Calculated properties

MnVCo3Ni3 (Amm2) by DFT-PBEsol -> net magnetization 0.71 Bohr magnetons per atom
Cs3In3As2 (R-3m) by DFT-r2SCAN -> crystallographic density D_x 5.257 g cm⁻³, ⟨d_NN⟩ 3.237 angstrom, unit-cell parameter a 6.137 angstrom, unit-cell parameter c 25.94 angstrom, ⟨d⟩ from the In site to its 2 NNs 2.966 angstrom
ReMo2Te6 (C2/m) by DFT-r2SCAN (remark: doubtful: it includes the strain energy of another functional's geometry) -> ΔH_f -0.07 eV per atom
C8H8O2Te2 (P-1), (001) plane strained biaxially by -0.5% by rVV10 -> electronic DOS in a window of about ±0.4 eV centered on the Fermi energy 0.101 states/eV per atom, strain-induced change in total energy 0.070 meV/atom, average in-plane normal stress (+ tensile, − compressive) -0.158 GPa
TiHf5NiPt (Pmm2) by DFT-r2SCAN -> ΔH_f -0.29 eV per atom
AgPbSeF (P4/nmm), (001) biaxial strain, ε_∥ = +2%, ε_⊥ = 0 by WC -> theoretical bandgap 1.06 eV
LaTlSeTe (P-6m2), in the unit cell of YTlSeTe by DFT-HSE06 -> ⟨d_NN⟩ 3.102 angstrom, ⟨d⟩ from the La site to its 6 NNs 3.061 angstrom
V2SSe3 (Pmn21), (001) plane strained biaxially by +1.5% by rev-vdW-DF2 (remark: doubtful: the average over energy may be far from the value at the Fermi level itself, and can even change the other way) -> electronic DOS in a window of about ±0.4 eV centered on the Fermi energy 0.652 states/eV per atom